Computed values

r2SCAN+U shifted to the HSE06 gap predicts that TiVO4 [Cm, monoclinic] has a n (λ = 589 nm, E at 6° to a) of 2.28, a refractive index for 589 nm light polarised parallel to the b-axis of 2.41 and a refractive index approximately perpendicular to (001) at a wavelength of 589 nm of 2.57.